crystal & case & method & remark & mean bond distance of the stretching bonds [Å] \\
\hline
OH-terminated α-cristobalite SiO$_{2}$(101) with 4.9 single Si-OH groups per nm² & band of the Mo-O stretch of O bonded to Mo and Si (mixed with the Si-O stretch of O bonded to Mo and Si; one mode per cell) at the reacting site after the step O-MoCl4* + H2O → O-MoCl3(OH)* + HCl (earlier: MoCl5 binds at O-H and loses Cl as HCl), lateral cell size 1.6 nm² & PBEsol & the product may have lower forms & 1.809 \\